Simulation summary

HSE06 on r²SCAN+rVV10 geometries run on unsupported 2-cation-layer HfO2 (001) slab cleaved from the tetragonal P42/nmc phase, indexed with a = 3.6 Å, b = 3.6 Å, c = 5.2 Å, coverage of 2 H2O per 25 Å² on each surface (remark: not checked against measurements; it may have no barrier to the lower form; only metastable) finished: ΔE vs. bulk m-phase (P21/c) and free H2O at 0 K = 268.3 meV per cation
r²SCAN run on wurtzite AlN in P63mc, B on Al's site next to Mg on Al's site, charge 0, Cs symmetry, local vibrational mode: the 3rd highest of 3, mostly of atoms other than the defect's B, in a phonon gap (remark: its lab check passed, but had no case like this) finished: ¹¹B→¹⁰B isotope shift of the harmonic frequency for the defect's B atom = 0.7 1/cm
rev-vdW-DF2 run on bare Co(0001), ordered monolayer of the alcohol C12H26O (R-OH → RO* + ½ H2, R = dodecyl), 4.76 molecules per nm², 1 per cell (remark: not checked against measurements; uncertain by about 0.2 μB) finished: Δμ_spin of the ferromagnetic slab (coated − uncoated) = 0.1 μB per molecule
TASK on r²SCAN geometries run on In-site-doped InGaZnO4 (R3m, Ti/(Ti + In) = 4 at.%, N_Ti = 4.9×10²⁰ cm⁻³), Ga and Zn ordered into separate layers, periodic impurities in the neutral charge state, lattice vectors from r2SCAN before doping, SOC off (remark: the same calculation in HSE06 missed its lab check; dopant states pin the Fermi level, so the carrier count is an estimate) finished: conductivity effective mass along c (pristine host, rigid-band model, same electron density) = 0.364 m₀, m*_opt ⊥ c (undoped host, rigid bands, same n) = 0.356 m₀